First-principles data

TiTe5 (space group Cmcm, orthorhombic) (scheme: MBD-FI, parts: layers) was studied in HSE06+TS (on r2SCAN+rVV10's structures), where its exfoliation energy per unit area (HSE06+TS-vdW) equals 19.1 meV/Å².